{"formula": "Ca₂TlCl₅", "sg": "#14", "xc": "optB88-vdW", "formation energy [eV atom⁻¹]": -2.4}
{"formula": "Hg₂GeTe₄", "sg": "#82", "xc": "r2SCANh", "formation energy [eV atom⁻¹]": -0.2}
{"formula": "NbIn₇Ag₈Te₈Se₈", "sg": "#5", "xc": "r2SCAN+rVV10", "formation energy [eV atom⁻¹]": -0.4}
{"formula": "NbOBr2Cl", "sg": "P-421m", "xc": "r2SCAN+rVV10", "formation energy [eV atom⁻¹]": -1.7}
{"formula": "In₄Ba", "sg": "#139", "xc": "r²SCAN", "formation energy [eV atom⁻¹]": -0.5}
{"formula": "EuTiO₃ (europium titanium oxide)", "sg": "#221", "xc": "r2SCAN+rVV10", "formation energy [eV atom⁻¹]": -3.5}
{"formula": "PbAu₂Ac₂", "sg": "#127", "xc": "r²SCAN", "formation energy [eV atom⁻¹]": -0.9}
{"formula": "CdHgSe₂", "sg": "#113", "xc": "r2SCAN+rVV10", "formation energy [eV atom⁻¹]": -0.5}
{"formula": "ZnCd₄O₅", "sg": "#160", "xc": "HSE", "formation energy [eV atom⁻¹]": -1.1}
{"formula": "Cu₂SrO₂", "sg": "#141", "xc": "r2SCAN+U", "formation energy [eV atom⁻¹]": -1.6}
{"formula": "Rh₃Sb₂", "sg": "#187", "xc": "r²SCAN", "formation energy [eV atom⁻¹]": -0.4}
{"formula": "antiperovskite AlLa₃C", "xc": "r2SCAN+rVV10", "formation energy [eV atom⁻¹]": -0.3}
{"formula": "Ni3IrSi8", "sg": "Pm-3m", "xc": "r²SCAN", "formation energy [eV atom⁻¹]": -0.4}
{"formula": "CdHgTe₂", "sg": "#115", "xc": "r2SCAN+rVV10", "formation energy [eV atom⁻¹]": -0.3}
{"formula": "NbRb₂F₆", "sg": "#164", "xc": "r²SCAN", "formation energy [eV atom⁻¹]": -3.3}
{"formula": "Zr₂HfO₆", "sg": "#58", "xc": "r²SCAN", "formation energy [eV atom⁻¹]": -3.7}
{"formula": "CuLaSe₂", "sg": "#14", "xc": "r²SCAN", "formation energy [eV atom⁻¹]": -1.5}
{"formula": "In₂S₃ (indium sulphide)", "sg": "#167", "measured": "In2S3 (SOL-A): formation enthalpy = -85 kcal/mol (298 K)", "xc": "r²SCAN", "formation energy [eV atom⁻¹]": -0.7}
{"formula": "Hg2SnS2Br2", "sg": "P21/c", "xc": "r2SCAN+rVV10", "formation energy [eV atom⁻¹]": -0.5}
{"formula": "TaAu5", "sg": "P4/mmm", "xc": "r²SCAN", "formation energy [eV atom⁻¹]": 0.0}
{"formula": "Sn₁₆Zn₁₅OsAs₂₄N₈", "sg": "#1", "xc": "r²SCAN", "formation energy [eV atom⁻¹]": -0.1}
{"formula": "ZnMg₄Se₅", "sg": "#36", "xc": "r2SCAN+rVV10", "formation energy [eV atom⁻¹]": -1.3}
{"formula": "CoSi4", "sg": "I4/mmm", "xc": "r²SCAN", "formation energy [eV atom⁻¹]": -0.1}
{"formula": "Mo₅Nb₃", "sg": "#229", "xc": "r²SCAN", "formation energy [eV atom⁻¹]": -0.1}